At the r2SCAN meta-GGA level, Rh2Ir (space group Cmcm) shows an imaginary part of the interband dielectric function averaged over 800–2500 nm of 98.0, a volume-normalized absorption cross-section of a small spherical particle in water, averaged over λ = 700–1350 nm of 1.4 μm² per μm³ and a volume-normalized absorption cross-section of a small spherical particle in water, averaged over λ = 400–700 nm of 6.6 μm² per μm³. At the r2SCAN meta-GGA level, MgHf6N8 (space group Fm-3m) shows a difference in reflectivity between polarization directions at a wavelength of 633 nm of 0 points, an imaginary part of the interband dielectric function averaged over 800–2500 nm of 0.1, a volume-normalized absorption cross-section of a small spherical particle in water, averaged over λ = 700–1350 nm of 33.9 μm² per μm³ and a volume-normalized absorption cross-section of a small spherical particle in water, averaged over λ = 400–700 nm of 6.0 μm² per μm³. At the GGA-PBEsol level, Na2Zn11Al6 intermetallic (space group #166) shows an elastic shear modulus of 30 GPa and an elastic modulus of 78 GPa. According to r2SCAN meta-GGA, the (101) surface of Ta8O (space group I4/mmm) has a surface energy γ of 2.36 J/m². At the r2SCAN meta-GGA level, Al3BC (space group #185) shows a formation energy of -0.20 eV atom⁻¹. According to r2SCAN+rVV10, C15 TaV2 (space group Fd-3m) has a plasma energy along the a direction of 3.32 eV, a plasma frequency ωp along b of 3.32 eV, a plasma frequency along the c axis of 3.32 eV and a plasma frequency maximized over polarization directions of 3.32 eV. At the perturbation theory (r2SCAN) level, Cs2PdI2Cl4 (space group I4/mmm) shows a clamped-ion permittivity ε∞ used for AMSET transport calculations of 7.6. At the r2SCAN+U level, the barium strontium manganese oxide BaSr3Mn4O12 (space group #166) shows a maximum magnetic moment on an individual atom of 2.53 Bohr magnetons, a volume magnetization μ0M of 0.00 T and an energy gain of the FM state over the most stable alternative spin configuration of -65 meV per magnetic atom. According to HSE06 hybrid DFT, Na2Si3B12 (space group P42/mmc) has a theoretical energy band gap of 0.51 eV. At the DD-r2SCANH with spin-orbit coupling level, ZnGa2SnP4 (space group I-42m) shows an offset of the lowest direct gap above the band gap computed with DD-r²SCANH of 0.14 eV. According to r2SCAN meta-GGA, Cu5AgBe4 (space group P4/m) has an elastic shear modulus of 41 GPa and an elastic modulus of 113 GPa. At the r2SCAN+rVV10 level, BiSbAs2 (space group #160) shows a compression modulus of 45 GPa.